Simulation summary

LAK on r2SCAN geometries predicts that an O atom (neighbours Ga at 1.78 Å (which has 3 O), Zn at 1.90 Å (4 O), In at 2.24 Å (6 O); 3.06 Å from the defect) at an O vacancy (charge +1; the missing O was bonded to 1 In, 1 Ga and 1 Zn; nearest metals Ga at 1.7 Å, In at 2.0 Å, Zn at 2.5 Å, Ga at 3.2 Å and Ga at 3.5 Å) in amorphous multicomponent oxide with In, Ga and Zn cations in a mole ratio of 1:4:1 (remark: a learned potential made the glass; this form is never the stable one in HSE06) has a net s spin on the atom (in its PAW sphere) of 0.003 electrons and a net p spin on the atom (in its PAW sphere) of 0.078 electrons.
LAK on r2SCAN geometries predicts that an O atom (bonded to 3 Ga at 1.87 to 1.97 Å) (the 2nd highest in coupling of 3 such) in non-crystalline Ga₂O₃ (no defects, quench #2) (remark: such values missed their lab check; a learned potential made the glass) has a quadrupole coupling C_Q of ¹⁷O of 5.62 MHz.
scalar-relativistic r2SCAN gives an isolated neutral Hf–Ir atom pair (lowest-energy spin-unrestricted solution found) a net number of unpaired spins (1.8 Å apart) of 1 and a net number of unpaired spins (2 Å apart) of 1.
rev-vdW-DF2 gives CH3N(CH3)CH2CH2NCH3 adsorbed on Ni/Si-terminated NiSi(111) (remark: this method missed its lab check) a formation energy (against CH4(g), NH3(g) and H2(g)) of 3.06 eV.
PBE0-D3(BJ) gives the gas-phase reaction Zr(NHEt)(NMe2)3 → Zr(NH2)(NMe2)3 + C2H4 (remark: not checked against measurements) an activation enthalpy at 298 K (one step) of 262.7 kJ/mol and an activation entropy at 298 K and 1 bar (one step) of -4 J/(mol K).
r2SCAN + T-matrix and Boltzmann transport gives B on Zn's site in wurtzite ZnO (P63mc) (charge +1, no free-carrier scattering, 1e20 defects/cm³) (remark: this method missed its lab check on dopants that give free carriers; the defect's scattering is probably a little low; the longest shear waves are probably too slow) a mean phonon-defect scattering rate from the force-constant change alone (0.5 THz) of 0.061 ns⁻¹ and a mean phonon-defect scattering rate from the force-constant change alone (1 THz) of 0.64 ns⁻¹.
r2SCAN meta-GGA gives a complex of a P-for-N substitution and a P-for-N substitution in gallium nitride (energetically preferred configuration in each charge state) (remark: not checked against measurements) a relaxation volume (charge +2, Fermi level at the valence band top) of 27.3 Å³, a relaxation volume (charge +2, Fermi level at the conduction band bottom) of 38.8 Å³, a slope of the formation energy with tensile biaxial strain in the (001) plane (charge +2, Fermi level at the valence band top) of -424 meV/%, a slope of the formation energy with tensile strain under uniaxial stress along [100] (charge +2, Fermi level at the valence band top, minimum over orientations) of -226 meV/% and a slope of the formation energy with tensile strain under uniaxial stress along [100] (charge +2, Fermi level at the valence band top, maximum over orientations) of 22 meV/%.
r2SCAN-D4//ωB97X-D3(BJ) predicts that the gas-phase reaction Si(CH3)3(OCH3) + Si(O)(OSiH3)3 → Si(CH2)(CH3)2(OCH3) + Si(OH)(OSiH3)3 (second reactant: a molecular model of a non-bridging oxygen, which is an Si-O radical; surface modeled: silica) (remark: not checked against measurements) has an activation enthalpy at 298 K (from separated reactants, doublet path) of -43.1 kJ/mol.